| compound | space group | case | functional | remark | result |
|---|---|---|---|---|---|
| Sr3Ni2H9 | P-3m1 | (10-11) surface plane | r²SCAN | - | surface energy 0.61 J/m² |
| Na9Li4Fe3Zr3Ti5O27 | P3 | - | HSE06, on the structure from r2SCAN, of the electrons alone, at long wavelengths | - | refractive index in HSE06 1.968; birefringence in HSE06 0.231 |
| Co4Pd6Pt4Be | I4/mmm | - | GGA-PBEsol | - | energy above competing phases 35 meV/atom; states at Fermi level 0.97 per eV per atom |
| NiSi2Sb | P3m1 | - | r2SCAN+rVV10 | - | volume 17.7 Å³ per atom |
| CdMnGeO4 | P4122 | (001) surface plane, another cut | r2SCAN+U+rVV10 | may be polar | surface energy 1.31 J/m² |
| Ga2O3 (gallium oxide) | C2/m | - | r²SCAN | - | magnetic moment 0.00 μB per atom |
| MnTiN2 | P63mc | - | HSE | - | calculated band gap 1.54 eV |
| W4Zn3 | P321 | - | r²SCAN | - | volume 15.3 Å³ per atom |
| NiFe2B2N2Se2S | Pc | - | r²SCAN | - | formation energy -0.76 eV per atom |
| ordered TiGe0.5Si0.5 | P21/m | - | r²SCAN | - | density 5.32 g/cm³; energy above competing phases 15 meV/atom; cohesive energy 5.19 eV/atom; states at Fermi level 0.24 per eV per atom |
| Au2RuO6 | P-1 | - | r2SCAN+rVV10 | - | density 7.33 g/cm³; energy above competing phases 88 meV/atom; cohesive energy 3.92 eV/atom |
| SiI4 | I-42m | (100) surface | r²SCAN | - | surface energy 0.03 J/m² |